We ran ωB97M-V//ωB97X-D3(BJ) on the gas-phase dissociation Ta(NtBu)H2⁻ → TaH2 + NtBu⁻ (remark: not checked against measurements; a ground state's spin is unsure) and found that its ΔE_diss(0 K) is 6.91 eV. When the gas-phase dissociation WHCl5⁻ → WHCl4⁻ + Cl is calculated with ωB97M-V//ωB97X-D3(BJ) (remark: not checked against measurements; far from the other functionals), the ΔE_diss(0 K) is 2.80 eV. When the gas-phase dissociation SbS2⁺ (rearranged) → SbS⁺ + S is calculated with ωB97M-V//ωB97X-D3(BJ) (remark: not checked against measurements), the ΔE_diss(0 K) is 2.81 eV. We ran ωB97M-V//ωB97X-D3(BJ) on the gas-phase dissociation Se(vinyl)⁺ (rearranged) → Se + C2H3⁺ (remark: not checked against measurements; a ground state's spin is unsure) and found that its ΔE_diss(0 K) is 3.10 eV.